First-principles data

perovskite barium tin oxide, Amm2 starting geometry; PBEsol; heat of formation -2.31 eV per atom
NaAsF4 (space group Cmmm); PET-MAD-S 1.6 (machine-learned potential); heat of formation -2.35 eV per atom
SnSi5C3Ge3 (space group P3m1); PET-OMat-S (machine-learned potential); heat of formation 0.36 eV per atom
LuYIr6B4 (lutetium yttrium iridium boride) (space group P6/mmm); PBEsol; heat of formation -0.68 eV per atom
Mn6IrGe4 (manganese iridium germanide) (space group R-3m); PBE; heat of formation 0.02 eV per atom
lead scandium niobate (space group P4/mmm); PBE; heat of formation -2.28 eV per atom
SnZn3Te4 (tin zinc telluride) (space group P4/mmm); PET-OMat-S (machine-learned potential); heat of formation -0.18 eV per atom
Sc6BiSb (scandium bismuth antimonide) (space group P-6m2); PBE; heat of formation -0.41 eV per atom
ScGa2B3N6 (space group Cm); PET-MAD-S 1.6 (machine-learned potential); heat of formation -0.74 eV per atom
Ta2W2C3N (space group Fmm2); MACE-MPA-0 (machine-learned potential); heat of formation -0.30 eV per atom
Ga5PAs4 (space group R3m); PBEsol; heat of formation -0.33 eV per atom
intermetallic Ni4FePt3 (space group I4/mmm); PET-OMat-S (machine-learned potential); heat of formation -0.12 eV per atom
ordered Ge0.5Si2.5N4 (space group I-4); r2SCAN (remark: doubtful: it includes the strain energy of another functional's geometry); heat of formation -1.00 eV per atom
Pt8In2P (platinum indium phosphide) (space group P4/mmm); PBE; heat of formation -0.41 eV per atom
CuSiSb2 (space group P4/mmm); PBE (remark: doubtful: it includes the strain energy of another functional's geometry); heat of formation 0.54 eV per atom
TiCrN2 (titanium chromium nitride) (space group Pmm2); SevenNet-l3i5 (machine-learned potential); heat of formation -1.02 eV per atom
strontium orthovanadate (space group R-3m); PBE (remark: doubtful: it includes the strain energy of another functional's geometry); heat of formation -2.88 eV per atom
YPt4B (yttrium platinum boride) (space group P6/mmm); optB88-vdW (remark: doubtful: it includes the strain energy of another functional's geometry); heat of formation -0.76 eV per atom
intermetallic Au2CuSn3 (space group P63/mmc); PBEsol; heat of formation -0.18 eV per atom
L12 Ni3Ge (space group Pm-3m); LDA; heat of formation -0.33 eV per atom; vs observed: formation enthalpy = -117 kJ/mol, or -0.303 eV/atom
Ba3Y2O6 (space group I4/mmm); PBEsol; heat of formation -3.03 eV per atom
ordered PbZr0.5Ti0.5O3 (space group P4/mmm); r2SCAN; heat of formation -2.62 eV per atom
GdLuO3 (gadolinium lutetium oxide) (space group P3m1); SevenNet-0 (machine-learned potential); heat of formation -3.55 eV per atom
ZnAl2ZrN4 (zinc aluminum zirconium nitride) (space group Pm); PET-OMat-S (machine-learned potential); heat of formation -1.11 eV per atom